Simulation summary

Q: What does LAK on r2SCAN geometries give for a Ga atom (bonded to 4 O; 2.44 Å from the defect) at interstitial H (charge +1; as a hydroxyl; nearest metals Ga at 2.4 Å, In at 2.7 Å, Zn at 2.9 Å, In at 2.9 Å and Zn at 3.2 Å) in reduced-density amorphous InGaZnO4 (ρ = 4.75 g cm⁻³) (remark: such values missed their lab check; a learned potential made the glass)?
A: The quadrupole coupling C_Q of ⁷¹Ga is 26.3 MHz.

Task: estimate the HSE06 on r2SCAN geometries result for a Ga atom (bonded to 5 O; 2.05 Å from the defect) at an O vacancy (charge 0; the missing O was bonded to 3 Ga; nearest metals Ga at 1.5 Å, Ga at 1.7 Å, Ga at 2.0 Å, Ga at 2.8 Å and Ga at 3.1 Å) in non-crystalline Ga2O3 (remark: such values missed their lab check; a learned potential made the glass).
Answer: quadrupole coupling C_Q of ⁷¹Ga 6.8 MHz